First-principles data

r2SCAN on HSE06 geometries gives Au(i) in alpha-quartz SiO2 in P3221, no. 154 (charge +2, spin 1/2, about C2 symmetry, nucleus: Si with 4 O at 1.57 to 1.70 Å, 2.91 Å from the atom with the most spin, mean of 2 alike) a Voronoi spin population of the atom of 0.000 electrons. HSE06 predicts that a single F-for-O substitution in a low-density model of amorphous InGaZnO4 at 5.53 g/cm³ (at an O site originally bonded to Ga at 1.90 Å, In at 2.25 Å, In at 2.25 Å, In at 2.32 Å, Fermi level at the conduction band minimum, against ½F2 and ½O2) (remark: a learned potential made the glass; not checked against measurements; one site in one model; includes a lasting rearrangement of the glass; a lower form of another sort isn't counted) has a formation energy at charge -1 of 0.71 eV. RPBE ΔSCF on r2SCAN+rVV10 geometries gives an F atom (bonded to Ta; F-Ta 1.87 Å) of intact adsorbed TaF5 on bare Ru(0001) (coverage 0.99 per nm²) (remark: not checked against measurements) a F 1s XPS chemical shift from F in the 1.88 Å F–Ta bond of gas-phase TaF5 (work function of the adsorbate-free surface added) of -3.14 eV. HSE06 on r2SCAN+rVV10 geometries predicts that HfO2 in the polar orthorhombic Pca2_1 phase ((111) film at +1% biaxial strain, uniform polarization reversal with the polar and spacer layers swapping roles) (remark: not checked against measurements; may be too low, as this method's own top may lie elsewhere) has a ferroelectric switching barrier of 43.3 meV per formula unit.